DFT results

| Compound | Symmetry | Case | Method | ΔE vs. the undeformed cell [meV/atom] | Average in-plane stress (σ$_{xx}$ + σ$_{yy}$)/2 (tensile > 0) [GPa] |
|---|---|---|---|---|---|
| hexagonal Li$_3$Sb | P6$_3$/mmc | under biaxial strain of +1.2% in the (0001) plane | rSCAN | 1.329 | 1.014 |